First-principles data

amorphous SiO$_{2}$ layer between (001)-oriented TiN electrodes with an additional 1.7 oxygen atoms per square nanometre, added O atom (bonded to 1 Si at 1.58 Å and 1 Ti at 1.84 Å with an angle of 134°; 1.8 Å into the amorphous SiO2 from the electrode's outer plane) at interstitial O (1.8 Å into the amorphous SiO2 from the electrode's outer plane) in a stack by PBEsol ΔSCF on r²SCAN geometries (remark: atoms' shifts narrowly missed their lab check; one small model of the interface; the shift's zero is unsure by a few tenths of an eV) -> core-level O 1s binding-energy shift (relative to the mean line 3 to 5.5 Å from the metal in the amorphous SiO2 without the defect) -2.04 eV, initial-state part of the O 1s shift (relative to the mean line 3 to 5.5 Å from the metal in the amorphous SiO2 without the defect) -0.80 eV, final-state (screening) part of the O 1s shift (relative to the mean line 3 to 5.5 Å from the metal in the amorphous SiO2 without the defect) -1.24 eV
F-terminated monoclinic HfO$_{2}$(001) (7.6 bridging F/nm²), O atom (bonded to C, and to Hf of the surface; one of 2 alike) of intact adsorbed Mo(CO)6, areal coverage of 0.95 per square nanometer by r²SCAN ΔSCF on r²SCAN+rVV10 geometries (remark: not checked against measurements; one of several forms of this termination; the surface is metastable, as it has a lower form) -> core-level O 1s binding-energy shift (relative to O bonded to C in gaseous hexacarbonylmolybdenum) 0.12 eV, initial-state part of the O 1s shift (relative to O bonded to C in gaseous hexacarbonylmolybdenum) 1.14 eV, final-state (screening) part of the O 1s shift (relative to O bonded to C in gaseous hexacarbonylmolybdenum) -1.02 eV